Computed values

compound & system & theory & remark & result \\
\hline
bare zinc-blende ZnS(110) & Mo atom (bonded to 2 O and 2 Cl, and to S of the surface) of intact adsorbed MoO2Cl2, coverage 0.82 per nm² & PBEsol ΔSCF on r²SCAN+rVV10 geometries & not checked against measurements; less sure, as electrons probably drifted into a level that the hole pulls down; less sure for a transition metal in a compound & core-level Mo 3d5/2 binding-energy shift (relative to Mo bonded to 2 O and 2 Cl in gaseous MoO2Cl2) -2.31 eV \\
bare GaN(10$\bar{1}$0) surface & Mo atom (bonded to 6 F, and to N of the surface) of intact adsorbed MoF6, coverage 1.01 per nm² & PBEsol ΔSCF on r²SCAN+rVV10 geometries & not checked against measurements; less sure, as electrons probably drifted into a level that the hole pulls down; less sure for a transition metal in a compound & core-level Mo 3d5/2 binding-energy shift (relative to Mo bonded to 6 F in gaseous MoF6) -5.36 eV \\
hydroxylated anatase TiO2(001), with 4.7 terminal OH per nm² & Mo atom (in ClMoO2; bonded to 2 O and Cl, and to 2 O of the surface) of the adsorbed product of the step O-H* + MoO2Cl2 → O-MoO2Cl* + HCl, coverage 0.78 per nm² & HSE06 ΔSCF on r²SCAN+rVV10 geometries & not checked against measurements; the real surface's full reconstruction is left out; the product may have lower forms; less sure, as electrons probably drifted into a level that the hole pulls down; less sure for a transition metal in a compound & core-level Mo 3d5/2 binding-energy shift (relative to Mo bonded to 2 O and 2 Cl in gaseous MoO2Cl2) -1.12 eV \\
aminated m-HfO$_2$(001) with 3.8 bridging NH$_2$/nm² and 3.8 bridging OH/nm² & Mo atom (in ClMoO2; bonded to 2 O and Cl, and to N and O of the surface) of the adsorbed product of the step N-H* + MoO2Cl2 → N-MoO2Cl* + HCl, coverage 0.95 per nm² & HSE06 ΔSCF on r²SCAN+rVV10 geometries & not checked against measurements; the surface is metastable, as it has a lower form; the product may have lower forms; less sure, as electrons probably drifted into a level that the hole pulls down; less sure for a transition metal in a compound & core-level Mo 3d5/2 binding-energy shift (relative to Mo bonded to 2 O and 2 Cl in gaseous MoO2Cl2) -3.01 eV \\
Ge(111), with one H on each top Ge atom & Mo atom (in ClMoO2; bonded to 2 O and Cl, and to Ge of the surface) of the adsorbed product of the step Ge-H* + MoO2Cl2 → Ge-MoO2Cl* + HCl, coverage 0.80 per nm² & PBEsol ΔSCF on r²SCAN+rVV10 geometries & not checked against measurements; the product may have lower forms; less sure, as electrons probably drifted into a level that the hole pulls down; less sure for a transition metal in a compound & core-level Mo 3d5/2 binding-energy shift (relative to Mo bonded to 2 O and 2 Cl in gaseous MoO2Cl2) -4.11 eV \\
bare Co(0001) & Mo atom (bonded to O and 4 Cl, and to 2 Co of the surface) of intact adsorbed MoOCl4, coverage 1.19 per nm² & RPBE ΔSCF on r²SCAN+rVV10 geometries & not checked against measurements; at best metastable, as a reacted form is lower; about the mean of a spin-split line; less sure for a transition metal in a compound & core-level Mo 3d5/2 binding-energy shift (relative to Mo bonded to O and 4 Cl in gaseous MoOCl4, after adding the adsorbate-free surface's work function) -6.15 eV \\
bare Si(111), with adatoms and rest atoms (2×2) & Mo atom (in ClMoO2; bonded to 2 O and Cl, and to Si of the surface) of reacted MoO2Cl2 (split into ClMoO2 (on Si) and Cl (on Si)), coverage 0.65 per nm² & PBEsol ΔSCF on r²SCAN+rVV10 geometries & not checked against measurements; the real surface's full reconstruction is left out; other products may be lower; less sure, as electrons probably drifted into a level that the hole pulls down; about the mean of a spin-split line; less sure for a transition metal in a compound & core-level Mo 3d5/2 binding-energy shift (relative to Mo bonded to 2 O and 2 Cl in gaseous MoO2Cl2) -5.38 eV \\